Calculated properties

crystal	space group	case	functional	result	expt.
rutile (titanium dioxide)	-	(100) biaxial strain, ε∥ = +3%, ε⊥ = 0	LDA	lowest optical-branch frequency at the BZ center (negative for an imaginary mode) -148.4 cm^-1	-
cubic fluorite tin dioxide	-	-	PET-OMat-S (machine-learned potential)	lowest optical-branch frequency at the BZ center (negative for an imaginary mode) 284.2 cm^-1	-
arsenic pentafluoride	#87	pressurized to 0.5 GPa	PBE+D3(BJ)	lowest optical-branch frequency at the BZ center (negative for an imaginary mode) -105.6 cm^-1; ⟨ε∞⟩ 2.207; static refractive index n(0) averaged over directions 1.486; refractive index difference ne − no 0.090	-
hexagonal diamond silicon	#194	(0001) biaxial strain, ε∥ = +4.5%, ε⊥ = 0	optB86b-vdW	lowest optical-branch frequency at the BZ center (negative for an imaginary mode) 102.8 cm^-1	-
yttrium scandium aluminum nitride YScAl2N4	#25	-	PBEsol	lowest optical-branch frequency at the BZ center (negative for an imaginary mode) -169.8 cm^-1	-
PbSiCSn	#156	-	SevenNet-l3i5 (machine-learned potential)	lowest optical-branch frequency at the BZ center (negative for an imaginary mode) 31.57 cm^-1	-
α-tin monosulfide	-	biaxial ε∥ = +1.2%, (100) plane	LDA	lowest optical-branch frequency at the BZ center (negative for an imaginary mode) 46.08 cm^-1	-
cadmium chloride	#166	biaxial ε∥ = +1%, (0001) plane	PBE+D3(BJ)	lowest optical-branch frequency at the BZ center (negative for an imaginary mode) 124.8 cm^-1; ⟨ε∞⟩ 3.456; static refractive index n(0) averaged over directions 1.859; refractive index difference ne − no -0.183	unstrained CdCl2 (R-3m): refractive index = 1.85 (at 589 nm, middle principal value)
potassium lithium telluride KLiTe2	#194	pressurized to 0.5 GPa	PBE	lowest optical-branch frequency at the BZ center (negative for an imaginary mode) -40.17 cm^-1	-
rutile GeO2	P42/mnm	+1.6% uniaxial strain along [100], other dimensions held	rigid-ion Morse (force field)	lowest optical-branch frequency at the BZ center (negative for an imaginary mode) 215.0 cm^-1	-
NaScN2I2	P4/mbm	-	PET-OMat-S (machine-learned potential)	lowest optical-branch frequency at the BZ center (negative for an imaginary mode) 26.37 cm^-1	-
CdI2	-	sheet	r²SCAN	lowest optical-branch frequency at the BZ center (negative for an imaginary mode) 49.53 cm^-1	-
Re3TiS4Te4	#160	-	PET-MAD-S 1.6 (machine-learned potential)	lowest optical-branch frequency at the BZ center (negative for an imaginary mode) 83.54 cm^-1	-
CuPt-type GaInAs2	-	-	MACE-MPA-0 (machine-learned potential)	lowest optical-branch frequency at the BZ center (negative for an imaginary mode) 48.73 cm^-1	-
Mo-Pt compound Mo3Pt	#221	-	EAM (force field)	lowest optical-branch frequency at the BZ center (negative for an imaginary mode) 88.25 cm^-1	-
strontium magnesium nitride SrMg2N2	#99	-	PBEsol	lowest optical-branch frequency at the BZ center (negative for an imaginary mode) 58.69 cm^-1; ⟨ε∞⟩ 5.727; static refractive index n(0) averaged over directions 2.393	-
molybdenum niobium nitride MoNbN2	#141	-	MACE-MPA-0 (machine-learned potential)	lowest optical-branch frequency at the BZ center (negative for an imaginary mode) -212.3 cm^-1	-
GeSi3	R3m	+1.5% biaxial strain in the (0001) plane	GFN1-xTB (tight binding)	lowest optical-branch frequency at the BZ center (negative for an imaginary mode) 79.59 cm^-1	-
InGa3As4	Amm2	+4.5% biaxial strain in the (001) plane, other dimensions held	PBEsol	lowest optical-branch frequency at the BZ center (negative for an imaginary mode) 53.18 cm^-1	-
NbP	I41md	at 4 GPa	PET-OMAD-S+D3(BJ) (machine-learned potential)	lowest optical-branch frequency at the BZ center (negative for an imaginary mode) 184.6 cm^-1	-
cadmium zinc oxide CdZn3O4	#156	uniaxial [0001] strain of +4.5%	LDA	lowest optical-branch frequency at the BZ center (negative for an imaginary mode) 45.36 cm^-1	-
VTa2CN2	#38	-	PET-OMat-S (machine-learned potential)	lowest optical-branch frequency at the BZ center (negative for an imaginary mode) 163.1 cm^-1	-
GaBNP	#156	pressurized to 5 GPa	PBEsol	lowest optical-branch frequency at the BZ center (negative for an imaginary mode) 151.0 cm^-1	-
2H-germanium	-	biaxial ε∥ = +1.2%, (10-10) plane	PET-OMat-S (machine-learned potential)	lowest optical-branch frequency at the BZ center (negative for an imaginary mode) 50.84 cm^-1	-